Simulation summary

| Formula | Space group | Theory | Result |
|---|---|---|---|
| Ti2ZrSi | Cmcm | DFT (r2SCAN) | CIELAB lightness L* 76; CIELAB a* 0.00; color parameter b* 2; chroma C* 2 |
| CuPtWO6 | Pc | DFT (r2SCAN) | stiffness coefficient c44 86.4 GPa; stiffness coefficient c55 84.8 GPa; stiffness coefficient c66 110 GPa; stiffness coefficient c15 -5.2 GPa; stiffness coefficient c25 -4.9 GPa; stiffness coefficient c35 -12.3 GPa |
| MgVO(AsO4) | P212121 | DFT (r2SCAN) | VB1–VB2 splitting in the spin channel of the VBM 0.00 eV |
| GaCuPd4P | P4/mmm | DFT (r2SCAN) | mean atoms-in-molecules (AIM) charge on Pd -0.19 e; mean atoms-in-molecules (AIM) charge on Cu 0.17 e; mean atoms-in-molecules (AIM) charge on Ga 0.61 e; mean atoms-in-molecules (AIM) charge on P -0.02 e |
| Nb2ZrSb | Cmcm | DFT (r2SCAN) | electronic density of states at the Fermi level N(EF) 0.55 per eV per atom |
| Zr8FeRh3 | C222 | DFT (r2SCAN) | magnetic moment per atom 0.19 μ_B/atom |
| GaY8Ge5 | I-4 | DFT (r2SCAN) | CIELAB lightness L* 73; CIELAB a* -1; color parameter b* 7; chroma C* 7 |
| VIr2Pt | P4/mmm | DFT (r2SCAN) | imaginary dielectric function ε2 (interband only) at 3 eV 29; imaginary dielectric function ε2 (interband only) at 5 eV 8.0 |
| AlGa2PdCa | Imm2 | DFT (r2SCAN) | CIELAB lightness L* 84; CIELAB a* -4; color parameter b* 14; chroma C* 14 |
| Sr2Rh2Cd | Immm | DFT (r2SCAN) | bare plasma frequency ωpl 3.42 eV; vF,rms 4.38 ×10⁵ m/s; resistivity–mean free path product (ρλ) 20.2 ×10⁻¹⁶ Ω m²; smallest intraband plasma frequency 2.68 eV; Drude plasma energy (maximum over directions) 4.26 eV; ρ × λ (best axis) 13.8 ×10⁻¹⁶ Ω m² |
| TaVB2 | Amm2 | DFT (r2SCAN) | density of states at the Fermi level with spin-orbit coupling 0.24 per eV per atom; E_coh (SOC) 7.00 eV atom⁻¹ |
| Pd15TaMg4 | P4/mmm | DFT (r2SCAN) | average QTAIM atomic volume of Mg 5.4 Å³; average QTAIM atomic volume of Ta 12.7 Å³; average QTAIM atomic volume of Pd 18.0 Å³ |